At the r2SCAN molecular dynamics level, the recoil ejection of AlO from the surface of initially clean Al(111) with 7.3 O atoms added per nm² (outward-normal kick to the whole AlO group incl. shared ligands, 8 Al-Al, 1 Al-O and 2 O-Al bonds to the surface, Al 0.70 Å below the highest atom, 0.83 nm² cell, 0 K) (remark: not checked against measurements) shows an outward kinetic energy left to the Al2O once it has escaped (estimated after a recoil of 11.66 eV) of 0.31 eV.